| Compound | System | Method | Remark | Result |
|---|---|---|---|---|
| amorphous oxide with a metal composition of In:Ga:Zn = 4:2:3 | In atom (with a share of the trapped electrons; neighbours O at 2.11, 2.12, 2.17 and 2.20 Å; nearest metal Zn at 2.60 Å; 2.17 Å from the defect) at an O vacancy with one H 3.7 Å away (charge -1; as H on metal; the missing O was bonded to 1 In, 1 Ga and 2 Zn; the metals nearest to the vacant site are Zn at 1.6 Å, In at 2.0 Å, In at 2.2 Å, Zn at 2.3 Å and Ga at 3.0 Å) | HSE06 on r2SCAN geometries | such values missed their lab check, which had only other elements; a learned potential made the glass; it may ionize in a larger cell; metals trap two of the electrons, and in HSE06 such forms are almost never as stable as charge +1 | QCC C_Q for In-115 -195 MHz; quadrupolar asymmetry parameter η_Q 0.27 |
| amorphous oxide with a metal composition of In:Ga:Zn = 10:1:1 | In atom (bonded to 6 O at 2.13 to 2.36 Å), defect-free, quenched sample 5 | r2SCAN with semicore states | such values missed their lab check, which had only other elements; a learned potential made the glass | QCC C_Q for In-115 -159 MHz |
| amorphous oxide with a metal composition of In:Ga:Zn = 3:1:1 | In atom (bonded to 6 O; 3.75 Å from the defect) at interstitial H (charge -1; as H on metal; nearest metals Zn at 1.9 Å, In at 1.9 Å, In at 2.1 Å, In at 3.1 Å and In at 3.2 Å) | LAK on r2SCAN geometries | such values missed their lab check, which had only other elements; a learned potential made the glass; usually not the lowest form at this charge; includes a lasting rearrangement of the glass | QCC C_Q for In-115 228 MHz |
| amorphous oxide with a metal composition of In:Ga:Zn = 3:2:1 | In atom (bonded to 5 O; to 6 O without the defect; 3.88 Å from the defect) at an O vacancy (charge +2; the missing O was bonded to 1 In, 1 Ga and 1 Zn; nearest metals Ga at 2.1 Å, Zn at 2.1 Å, In at 2.2 Å, Ga at 3.1 Å and Ga at 3.3 Å) | HSE06 on r2SCAN geometries | such values missed their lab check, which had only other elements; a learned potential made the glass | QCC C_Q for In-115 -119 MHz |
| amorphous In2O3 | In atom (with a share of the trapped electrons; neighbours O at 2.12, 2.13 and 2.14 Å; nearest metal In at 2.88 Å; 1.76 Å from the defect) at an O vacancy (charge 0; the missing O was bonded to 3 In; nearest metals In at 1.8 Å, In at 2.0 Å, In at 2.6 Å, In at 3.5 Å and In at 3.8 Å) | HSE06 on r2SCAN geometries | such values missed their lab check, which had only other elements; a learned potential made the glass; the structure isn't a minimum in HSE06 | QCC C_Q for In-115 -228 MHz; quadrupolar asymmetry parameter η_Q 0.41 |
| a-In-Ga-O (cation ratio In:Ga = 2:1) | In atom (bonded to 6 O; 2.58 Å from the defect) at an O vacancy (charge +2; the missing O was bonded to 3 In and 1 Ga; nearest metals Ga at 1.8 Å, In at 2.1 Å, In at 2.1 Å, In at 2.6 Å and Ga at 3.8 Å) | DFT (r2SCAN) | such values missed their lab check, which had only other elements; a learned potential made the glass; includes a lasting rearrangement of the glass | QCC C_Q for In-115 -73 MHz; quadrupolar asymmetry parameter η_Q 0.50 |
| a-In-Zn-O (cation ratio In:Zn = 5:1) | In atom (bonded to 6 O; 2.34 Å from the defect) at an O vacancy (charge +2; the missing O was bonded to 4 In; nearest metals In at 2.3 Å, In at 2.7 Å, In at 2.7 Å, In at 2.8 Å and In at 3.4 Å) | LAK on r2SCAN geometries | such values missed their lab check, which had only other elements; a learned potential made the glass | QCC C_Q for In-115 162 MHz |
| a-In-Zn-O (cation ratio In:Zn = 1:2) | In atom (bonded to 5 O; 3.58 Å from the defect) at an O vacancy holding one H (charge -1; as H on metal; the missing O was bonded to 1 In and 3 Zn; nearest metals Zn at 1.9 Å, Zn at 2.1 Å, In at 2.3 Å, Zn at 2.4 Å and Zn at 2.8 Å) | DFT (r2SCAN) | such values missed their lab check, which had only other elements; a learned potential made the glass; it may ionize in a larger cell; metals trap two of the electrons, and in HSE06 such forms are almost never as stable as charge +1; the sign means little, as η is near 1 | QCC C_Q for In-115 -165 MHz; quadrupolar asymmetry parameter η_Q 0.99 |